Simulation summary

Compound, System, Functional, Remark, Most stable charge state over the full EF range of the a-Si3N4 bandgap [e]
Si dangling bond (backed by three N) with added Br near the interface of SiO2 on Si3N4, "depth in a-Si3N4 = 2.0 Å, relative to interface 1", DFT (r2SCAN), one site in one model; shallow levels aren't counted; a lower structure may be missing, 0.00